Simulation summary

Compound; Space group; Case; Method; Remark; Result
LaV3O9; P21/m; N on O's site, site 4f at 0.39 0.59 0.56; r2SCAN with HSE06 band edges; further charges may be stable; "transition level above valence band (+3/+2) 1.56 eV; transition level below conduction band (+3/+2) 2.64 eV; transition level above valence band (+2/+1) 1.81 eV; transition level below conduction band (+2/+1) 2.40 eV; transition level above valence band (+1/-1) 1.98 eV; transition level below conduction band (+1/-1) 2.22 eV"
CaPS4; P-1; -; DFT-HSE06; -; calculated layer band gap 3.56 eV